Simulation summary

Formula; Space group; Theory; Enthalpy of mixing ΔH_mix from the Cm end members Mg₂CdZnSe₄ and Mg₂CdZnS₄ [meV/atom]
Mg₂CdZnSeS₃; Cm; vdW-DF3-opt1; 2.718